First-principles data

Crystal  Space group  Case  Functional  Remark  Result
α-cristobalite SiO2(101) with 4.9 single silanols per nm²  -  band of the antisymmetric deformation of CH3 bonded to N (12 modes per cell) at the reacting site after the step Ge-O-H* + Hf(NMe2)4 → Ge-O-Hf(NMe2)3* + HNMe2 (earlier: GeCl4 binds at O-H and loses Cl as HCl, then H2O replaces the grafted group's Cl with OH, releasing HCl (three times)), 1.6 nm² cell  r²SCAN+rVV10  such values missed their lab check in r2SCAN+rVV10; the product may have lower forms  ω$_{harm}$ (intensity-weighted mean) 1478 cm-1; harmonic frequency ω of the deuterated analog (D for H) 1064 cm-1
WSi$_2$  I4/mmm  K diffusion via vacancies, replacing silicon, with a silicon-site vacancy as its partner  DFT (r2SCAN)  not checked against measurements; may not be converged with the cell's size  solute–vacancy binding energy (positive = attractive) 1.15 eV
a shorted capacitor of polar (Pca21) HfO2 (001) between Mo(110) electrodes  -  8 cation planes thick, bcc Mo strained to fit the film, abrupt single-domain model, polarization counted from cubic fluorite, with 1 O removed for each outermost cation at its top interface, polarized away from the top interface  r²SCAN+rVV10  not checked against measurements; an energy is sensitive to the k-mesh; includes any change in the interface's reconstruction  energy relative to the stoichiometric interface (O$_2$ reference at 0 K, uncorrected) 4.56 eV per O removed
amorphous In-Ga-Zn oxide (In:Ga:Zn = 3:2:1)  -  In atom (bonded to 6 O; 2.60 Å from the defect) at interstitial H (charge -1; as a hydroxyl; nearest metals In at 2.6 Å, In at 2.6 Å, Ga at 2.7 Å, In at 2.7 Å and Ga at 3.0 Å)  LAK on r²SCAN geometries  such values missed their lab check, which had only other elements; a learned potential made the glass; it may ionize in a larger cell; metals trap two of the electrons, and in HSE06 such forms are almost never as stable as charge +1  ¹¹⁵In NQCC (C_Q) 196 MHz
antipolar Pbca-HfO$_2$ with 6.25% of the host cations replaced by magnesium and 3.12% of the oxygen sites left vacant to compensate  -  Hf$_{30}$Mg$_2$O$_{62}$ SQS supercell, one configuration, matched to the polar phase's (111) plane at +2% biaxial strain, own lowest-energy orientation  HSE06 on r²SCAN+rVV10 geometries  not checked against measurements  calculated E$_{gap}$ (counting any defect levels) 5.53 eV
pristine Al(111) surface  -  reaction AlHMe2 → AlMe2* + H* (dissociative adsorption), 1.10 nm² supercell  transition-state theory on RPBE//r²SCAN+rVV10  r2SCAN+rVV10 missed its lab check on barriers  log10[k(100 °C)/s⁻¹], starting from the adsorbed state 6.1; log10[k(200 °C)/s⁻¹], starting from the adsorbed state 7.7; log10[k(300 °C)/s⁻¹], starting from the adsorbed state 8.8; log10[k(400 °C)/s⁻¹], starting from the adsorbed state 9.6
wet-etch step in which aqueous OH⁻ breaks the Ge-Si bond of the SiGe cluster model Ge(SiH$_3$)(OH)$_2$-SiH$_3$  -  1 extra explicit H2O, etchant concentration 1 mol/L, stepwise via adduct  ωB97M-V/C-PCM//B3LYP-D4  this method missed its lab check; with so few waters the barrier may be far off; ωB97M-V's barriers for Ge and SiGe are far above those from measured etch rates  Gibbs energy of activation at 25 °C taken as the largest increase from the reactants or any preceding minimum 51.2 kJ mol⁻¹; common logarithm of the transition-state theory (TST) rate per bond per second in 1 molar etchant at 25 °C 3.8
adjacent Nb-on-Mo and O-on-Te substitution pair in suspended monolayer 2H-MoTe$_2$  -  -  r²SCAN+rVV10  the carrier is lower when delocalised; such values missed their lab check  (+1/0) level relative to the valence band maximum -0.26 eV; (+1/0) level's depth below the conduction band minimum 1.44 eV; charge-state transition energy E(+1/0) on the absolute vacuum scale -5.34 eV
ZrN  Fm$\bar{3}$m  under [100] uniaxial compressive stress  DFT (r2SCAN)  past the first instability in r2SCAN  lateral strain normal to both the load axis and [010] at 23.5% axial compression 9.8 %; lateral strain normal to both the load axis and [010] at 24% axial compression 10.8 %; lateral strain normal to both the load axis and [010] at 24.7% axial compression 12.0 %; lateral strain normal to both the load axis and [010] at 25% axial compression 13.6 %
solid Y(thd)3(C7H10N2) (C7H10N2 has SMILES CN(C)c1ccncc1)  -  molecular crystal, space group P21, 2 formula units per primitive cell, hypothetical, built from the Tb analogue's crystal structure with Tb swapped out  rev-vdW-DF2  -  density 1.229 g/cc; cell edge length parallel to the unique axis 18.766 angstrom
ZrSiO$_4$ in non-crystalline form  -  one Ne atom, at one cell's bottleneck, in a ring of 5 Zr, 4 Si and 9 O atoms, centred 2.06 Å from the nearest atom of the undisturbed glass, closest contact Ne to O 2.34 Å, at the transition state  r²SCAN+rVV10  a learned potential made the glass  QTAIM charge of Ne -0.04 e; largest single-atom displacement of the glass network 0.33 angstrom; ΔE$_{strain}$ of the amorphous host 0.31 eV
a-HfO$_2$-coated a-SiO$_2$  -  O atom (bonded to 3 Hf at 2.01 to 2.22 Å; 2.3 Å from the defect's centre; 2.3 Å into the amorphous HfO2 from the interface) at an O vacancy with added H (charge -1; 1.5 Å into the amorphous HfO2 from the interface) in a stack  HSE06 ΔSCF  atoms' shifts narrowly missed their lab check; one small model of the interface  O 1s core-level shift relative to the same atom in the defect-free structure 0.26 eV
monoclinic ZrO$_2$  -  Sc–Sc complex (Sc$_{Zr}$–Sc$_{Zr}$), charge -1, spin 1/2, about C1 symmetry, nucleus: O with 3 Zr at 2.05 to 2.20 Å, 2.72 Å from the atom with the most spin  PBEsol on HSE06 geometries  this charge is never the stable one  a$_{iso}$(¹⁷O) -6.95 MHz; electron–nuclear dipolar coupling constant T for ¹⁷O (A∥ = A$_{iso}$ + 2T) -11.9 MHz; ¹⁷O C$_Q$ -1.50 MHz; ∫(ρ↑ − ρ↓) dV over the atom's Voronoi cell 0.076 electrons
hydroxylated bixbyite In2O3(111), with 3.4 bridging OH per nm²  -  C atom (in C4H12NSi; bonded to 3 H and C; one of 2 alike) of the adsorbed product of the step O-H* + SiH2(NEt2)2 → O-SiH2(NEt2)* + HNEt2, coverage 0.56 per nm²  r²SCAN on r²SCAN+rVV10 geometries  the product may have lower forms  ground-state Bader charge of C -0.03 e; Bader charge of C with the core hole (hole charge included) -1.10 e; extra electrons in the adsorbate's Bader volumes with the core hole relative to the ground state (overestimate of charge transfer) 0.13; CLS_max − CLS_min for C 1s over like atoms (initial state) 0.32 eV
Ru(CH2CHCH2)2(cod) adsorbed on Ru(0001) precovered with 7.5 O per nm²  -  1.59 nm² cell, cod: 1,5-cyclooctadiene  r²SCAN+rVV10//rev-vdW-DF2  the same calculation in rev-vdW-DF2 missed its lab check on clean surfaces; it may split as it lands  E$_{ads}$ − E$_{ads}$(clean surface), positive if weaker -0.02 eV
clean Ge(001)-(2×1) surface  -  band of the Si-H stretch of SiH bonded to two Cl and Ge (one mode per cell) at the reacting site after the step SiH2Cl2(g) → SiHCl2* + H* (at the two atoms of one dimer (bare Ge and bare Ge)), 2.6 nm² surface cell  rev-vdW-DF2  the product may have lower forms  harmonic normal-mode frequency 2124 cm-1
am-InGaZnO$_4$  -  O atom (bonded to 1 In and 2 Ga; 2.65 Å from the defect) at an O vacancy holding one H (charge -1; as H on metal; the missing O was bonded to 1 In, 2 Ga and 1 Zn; nearest metals Ga at 1.5 Å, Zn at 1.7 Å, In at 2.4 Å, Ga at 2.5 Å and Ga at 2.9 Å)  LAK on r²SCAN geometries  such values missed their lab check; a learned potential made the glass; it may ionize in a larger cell; metals trap two of the electrons, and in HSE06 such forms are almost never as stable as charge +1  ¹⁷O NMR quadrupolar coupling parameter C_Q 4.35 MHz
pristine Au(111) surface  -  reaction AlMe3 → AlMe2* + Me* (dissociative adsorption), 1.16 nm² supercell  RPBE//r²SCAN+rVV10  not checked against measurements  binding energy before reaction (negative if bound) 0.51 eV; reaction energy with the separated reactants as the zero of energy, to the product 0.29 eV
vacuum-separated HfO$_2$ ($\bar{1}$11) slab containing 6 cation layers and constructed from the monoclinic structure (space group P21/c)  -  with 2 H2O taken up on each face, doped with 1 Al for Hf and 1 interstitial H per 44 Å² cell, dopants in the outermost cation layer  r²SCAN+rVV10  not checked against measurements  layer-resolved mean bond-vector change on doping, cation layer 1 from the dopant side 0.30 angstrom; layer-resolved mean bond-vector change on doping, cation layer 2 from the dopant side 0.04 angstrom; layer-resolved mean bond-vector change on doping, cation layer 3 from the dopant side 0.01 angstrom; layer-resolved mean bond-vector change on doping, cation layer 4 from the dopant side 0.01 angstrom; layer-resolved mean bond-vector change on doping, cation layer 5 from the dopant side 0.00 angstrom; layer-resolved mean bond-vector change on doping, cation layer 6 from the dopant side 0.00 angstrom
NbSi2  P6222  Rh on Nb's site, rich limits set by the pure elements or spontaneous vacancies, ignoring other compounds  DFT (r2SCAN)  not checked against measurements  defect formation energy of dissolved Rh, Nb-rich chemical potentials, bulk Rh reference 1.09 eV; defect formation energy of dissolved Rh, Si-rich chemical potentials, bulk Rh reference -0.52 eV
TiN  Fm$\bar{3}$m  cleavage along a (100) plane decorated with O interstitials, 1 O per 4 primitive 2D cells (2.79 nm⁻²), neutral cell, cleavage plane between layers 2.12 Å apart, both faces expose Ti and N  r²SCAN+rVV10 on r²SCAN geometries  not checked against measurements  change in relaxed ideal work of fracture per O atom (energy at the new surface minus that in the bulk, negative if embrittling) -4.87 eV; relative shift of the relaxed separation work from the pure-crystal value -60.8 %; relaxed work of separation W$_{sep}$ (both surfaces combined) 1.401 J m-2
gaseous OsO3  -  name: osmium trioxide  binary-encounter-Bethe (BEB) theory on G0W0 levels//ωB97X-D3(BJ)  not checked against measurements  electron-impact TICS at 12 eV 0.0588 Å²; electron-impact TICS at 15 eV 0.595 Å²; electron-impact TICS at 20 eV 2.30 Å²; electron-impact TICS at 30 eV 5.04 Å²; electron-impact TICS at 50 eV 7.70 Å²; electron-impact TICS at 70 eV 8.60 Å²
4H-SiC  P63mc  Os on Si's site, 4H polytype, charge -1, spin 1/2, on the hexagonal site of Si, about Cs symmetry, nucleus: Os with 4 C at 2.00 to 2.06 Å, part of the defect and with the most spin  DD-PBE0 on HSE06 geometries  transition-metal guests' couplings missed their lab check; much of the isotropic part may be the PAW potential's error; the PAW potential made test molecules' isotropic parts too large; the orbital term is left out, and may be large; the isotropic part lacks core polarization  ¹⁸⁹Os isotropic hyperfine coupling constant -68.7 MHz
reaction Zr(CH3O)(MeCp)* → Zr(MeCp)* + CH3O* on Al-terminated D023-ZrAl3(110)  -  -  harmonic transition-state theory on RPBE//rev-vdW-DF2  -  log10 k$_{fwd}$ (s⁻¹) at 200 °C 5.1; log10 k$_{fwd}$ (s⁻¹) at 300 °C 6.5; log10 k$_{fwd}$ (s⁻¹) at 400 °C 7.5; log10 of the reverse rate coefficient in s⁻¹ per surface site at 300 °C, for unit coverages of the reacting species 3.6